## ordered Cd₀.₆₂₅Hg₀.₃₇₅S (space group #156)
r2SCAN+D3(BJ)-ATM+SOC results
reciprocal of the direction-averaged inverse hole effective mass: 0.398 m0

## In₂S₂Se (space group #71)
optB88-vdW results
remark: doubtful: the gap is so narrow that the bands may be inverted
reciprocal of the direction-averaged inverse hole effective mass: 1.019 m0

## Ba₂SrPbTe₂S₂ (space group #10)
vdW-DF-cx results
remark: doubtful
reciprocal of the direction-averaged inverse hole effective mass: 0.476 m0

## SrHg3F8 (space group Pm-3m)
DFT-LDA results
remark: doubtful
reciprocal of the direction-averaged inverse hole effective mass: 2.268 m0

## Ba₂SeH₂ (space group #139)
BEEF-vdW results
remark: doubtful
reciprocal of the direction-averaged inverse hole effective mass: 2.234 m0

## RbNaGe₂H₆ (space group #6)
DFT-LDA results
reciprocal of the direction-averaged inverse hole effective mass: 1.535 m0

## kesterite Ag₂ZnSiS₄
GGA-PBEsol results
reciprocal of the direction-averaged inverse hole effective mass: 0.916 m0
polycrystalline shear modulus in the Voigt-Reuss-Hill approximation: 21.09 GPa
Hill Young's modulus E_H: 57.76 GPa
elastic tensor component C11: 96.23 GPa
elastic tensor component C12: 66.34 GPa

## Zr₃S₃Se₂Te (space group #146)
r2SCAN+D3(BJ) results
reciprocal of the direction-averaged inverse hole effective mass: 0.293 m0

## Li₅PS (space group #123)
r2SCAN meta-GGA results
reciprocal of the direction-averaged inverse hole effective mass: 0.455 m0

## MgCdZn₂Te₄ (space group #111)
HLE17 results
reciprocal of the direction-averaged inverse hole effective mass: 0.361 m0

## BaScCuSe₃ (space group #63)
r2SCAN meta-GGA results
reciprocal of the direction-averaged inverse hole effective mass: 0.471 m0

## Mg2ZrS4 (space group C2/m)
GGA-PBEsol results
reciprocal of the direction-averaged inverse hole effective mass: 0.461 m0
polycrystalline shear modulus in the Voigt-Reuss-Hill approximation: 14.84 GPa
Hill Young's modulus E_H: 40.20 GPa
maximum zone-centre vibrational frequency of the computational cell: 378.0 cm-1
ν_VRH: 0.354
longitudinal sound velocity v_l (polycrystalline): 4.813 km s⁻¹

## Mg₃GeTe₄ (space group #121)
r2SCAN+rVV10 results
reciprocal of the direction-averaged inverse hole effective mass: 0.638 m0

## BeCuAlSe₃ (space group #8)
MVS results
remark: doubtful
reciprocal of the direction-averaged inverse hole effective mass: 1.027 m0

## HfRuI₄Br₂ (space group #12)
r2SCAN+D3(BJ) results
remark: doubtful
reciprocal of the direction-averaged inverse hole effective mass: 4.739 m0

## ordered Sn₀.₂Ge₀.₁Si₀.₇ (space group #44)
r2SCAN meta-GGA results
remark: doubtful: the gap is so narrow that the bands may be inverted
reciprocal of the direction-averaged inverse hole effective mass: 0.171 m0

## In₂ZrF₆ (space group #164)
optB88-vdW results
reciprocal of the direction-averaged inverse hole effective mass: 1.847 m0
polycrystalline shear modulus in the Voigt-Reuss-Hill approximation: 9.32 GPa
Hill Young's modulus E_H: 25.42 GPa
elastic tensor component C11: 42.77 GPa
elastic tensor component C12: 30.41 GPa

## KNa₃Pt₂H₄ (space group #115)
GGA-PBEsol results
remark: doubtful
reciprocal of the direction-averaged inverse hole effective mass: 6.044 m0

## Na3Ba2CaP2Bi (space group Amm2)
r2SCAN meta-GGA results
reciprocal of the direction-averaged inverse hole effective mass: 0.371 m0

## BiAs₃S₆ (space group #26)
DFT-LDA results
reciprocal of the direction-averaged inverse hole effective mass: 0.880 m0

## TiRuAl₂ (space group #216)
SCAN+rVV10 results
reciprocal of the direction-averaged inverse hole effective mass: 0.571 m0

## ordered AlAs₀.₅Sb₀.₅ (space group #156)
GGA-PBEsol results
reciprocal of the direction-averaged inverse hole effective mass: 0.222 m0
polycrystalline shear modulus in the Voigt-Reuss-Hill approximation: 32.32 GPa
Hill Young's modulus E_H: 82.36 GPa
elastic tensor component C11: 107.7 GPa
elastic tensor component C12: 41.14 GPa

## Ga₂AsPS₆Se₂ (space group #1)
MGGAC results
reciprocal of the direction-averaged inverse hole effective mass: 0.971 m0

## Cs2ZnGeTe4 (space group I-42m)
HLE17 results
reciprocal of the direction-averaged inverse hole effective mass: 0.792 m0